First-principles data

Within LC-ωPBE-D3(BJ)/SMD//B3LYP-D4 with no outer waters and a literature proton hydration energy, the aqueous equilibrium [Co(C2H8N2)(H2O)4]²⁺ ⇌ [Co(C2H8N2)(OH)(H2O)2]⁺ + H2O + H⁺ (ligand, in any protonation state: ethylenediamine) (remark: the same calculation in ωB97M-V/SMD missed its lab check; the method's mean absolute error on like measurements is 4.1 log units) is found to have a pKa (25 °C) of 11.6. the aqueous equilibrium [Ge(H2PO4)(OH)3(H2O)] ⇌ [Ge(HPO4)(OH)3]⁻ + H2O + H⁺ (ligand, in any protonation state: phosphate) was studied in ωB97M-V/SMD//B3LYP-D4 with 12 explicit outer waters (remark: this method missed its lab check; the method's mean absolute error on like measurements is 1.6 log units), where its pKa (25 °C) equals 4.4 and its standard Gibbs free energy of reaction at 25 °C equals 24.8 kJ/mol. the aqueous equilibrium [Pb(NH2OH)(H2O)5]²⁺ ⇌ [Pb(NH2OH)(OH)(H2O)4]⁺ + H⁺ (ligand, in any protonation state: hydroxylamine) was studied in ωB97M-V/C-PCM//B3LYP-D4 with no outer waters and a literature proton hydration energy (remark: the same calculation in ωB97M-V/SMD missed its lab check), where its pKa (25 °C) equals 2.4. the proton dissociation step [ScF(H2O)5]^2+ <=> [ScF(OH)(H2O)4]^+ + H^+ in water was studied in ωB97M-V/SMD//B3LYP-D4 with no outer waters and a literature proton hydration energy (remark: this method missed its lab check; the method's mean absolute error on like measurements is 4.1 log units), where its pKa (25 °C) equals 1.2 and its standard Gibbs free energy of reaction at 25 °C equals 6.8 kJ/mol. Within LC-ωPBE-D3(BJ)/SMD//B3LYP-D4 with no outer waters and a literature proton hydration energy, the aqueous equilibrium C2H5O7P2³⁻ ⇌ C2H4O7P2⁴⁻ + H⁺ (ligand, in any protonation state: 1-hydroxyethane-1,1-diphosphonate) (remark: the same calculation in ωB97M-V/SMD missed its lab check; the method's mean absolute error on like measurements is 3.8 log units) is found to have a pKa (25 °C) of 21.9. Within ωB97M-V/SMD//B3LYP-D4 with 12 explicit outer waters, the dissociation of [P(OH)4]⁺ into [PO(OH)3] and H⁺ in aqueous solution (remark: this method missed its lab check; the method's mean absolute error on like measurements is 1.6 log units; a structure keeps a stray imaginary mode; a species often fell apart among outer waters) is found to have a pKa (25 °C) of 0.0 and a standard Gibbs free energy of reaction at 25 °C of 0.0 kJ/mol. the ionization of C6H5O2⁻ to its conjugate base C6H4O2²⁻ and H⁺ in aqueous solution (ligand, in any protonation state: catecholate) was studied in ωB97M-V/SMD//B3LYP-D4 with 12 explicit outer waters (remark: the method's mean absolute error on like measurements is 1.1 log units), where its pKa (25 °C) equals 13.3 and its standard Gibbs free energy of reaction at 25 °C equals 75.7 kJ/mol. Within ωB97M-V/C-PCM//B3LYP-D4 with no outer waters and a literature proton hydration energy, the dissociation of [Ga(C3H2O4)(H2O)4]⁺ into [Ga(C3H2O4)(OH)(H2O)3] and H⁺ in aqueous solution (ligand, in any protonation state: malonate) (remark: the same calculation in ωB97M-V/SMD missed its lab check) is found to have a pKa (25 °C) of -4.7. the acid ionization [Ag(HSO4)(H2O)3](aq) ⇌ H⁺(aq) + [Ag(SO4)(H2O)3]⁻(aq) (ligand, in any protonation state: sulfate) was studied in ωB97M-V/SMD//B3LYP-D4 with no outer waters and a literature proton hydration energy (remark: this method missed its lab check; the method's mean absolute error on like measurements is 4.1 log units; a structure keeps a stray imaginary mode), where its pKa (25 °C) equals 0.5 and its standard Gibbs free energy of reaction at 25 °C equals 2.8 kJ/mol. Within DLPNO-CCSD(T)/CBS//B3LYP-D4 plus ωB97M-V/SMD solvation with no outer waters and a literature proton hydration energy, the acid–base equilibrium [Co(C2H3N3)(H2O)5]³⁺ ⇌ H⁺ + [Co(C2H3N3)(OH)(H2O)4]²⁺ in aqueous medium (ligand, in any protonation state: 1,2,4-triazole) (remark: the same calculation in ωB97M-V/SMD missed its lab check; the method's mean absolute error on like measurements is 4.4 log units) is found to have a pKa (25 °C) of -6.4. the acid dissociation equilibrium C6H13NO4 ⇌ H⁺ + C6H12NO4⁻ in aqueous solution (ligand, in any protonation state: bicinate) was studied in PBE0-D3(BJ)/SMD//B3LYP-D4 with 12 explicit outer waters (remark: the method's mean absolute error on like measurements is 1.6 log units), where its pKa (25 °C) equals 7.2. the aqueous equilibrium [Bi(OH)(H2O)5]²⁺ ⇌ [Bi(OH)2(H2O)4]⁺ + H⁺ was studied in PBE0-D3(BJ)/SMD//B3LYP-D4 with no outer waters and a literature proton hydration energy (remark: the same calculation in ωB97M-V/SMD missed its lab check; the method's mean absolute error on like measurements is 4.1 log units), where its pKa (25 °C) equals 2.5. the acid dissociation [MoO2(OH)(H2O)3]⁺(aq) ⇌ [MoO2(OH)2(H2O)](aq) + H2O + H⁺(aq) was studied in ωB97M-V/SMD//B3LYP-D4 with no outer waters and a literature proton hydration energy (remark: this method missed its lab check; the method's mean absolute error on like measurements is 4.1 log units), where its pKa (25 °C) equals -6.9 and its standard Gibbs free energy of reaction at 25 °C equals -39.3 kJ/mol. Within ωB97M-V/C-PCM//B3LYP-D4 with no outer waters and a literature proton hydration energy, the aqueous equilibrium C10H13N2O8³⁻ ⇌ C10H12N2O8⁴⁻ + H⁺ (ligand, in any protonation state: ethylenediaminetetraacetate) (remark: the same calculation in ωB97M-V/SMD missed its lab check) is found to have a pKa (25 °C) of 17.2. the acid ionization [Hf(OH)4(H2O)2](aq) ⇌ H⁺(aq) + [Hf(OH)5(H2O)]⁻(aq) was studied in ωB97M-V/C-PCM//B3LYP-D4 with no outer waters and a literature proton hydration energy (remark: the same calculation in ωB97M-V/SMD missed its lab check), where its pKa (25 °C) equals 7.8. Within ωB97M-V/SMD//B3LYP-D4 with 12 explicit outer waters plus a DLPNO-CCSD(T) correction found without them, H⁺ release from [Ga(C2HO4)(H2O)5]²⁺ yielding [Ga(C2O4)(H2O)4]⁺ + H2O in water (ligand, in any protonation state: oxalate) (remark: the same calculation in ωB97M-V/SMD missed its lab check; the method's mean absolute error on like measurements is 1.9 log units) is found to have a pKa (25 °C) of -5.3.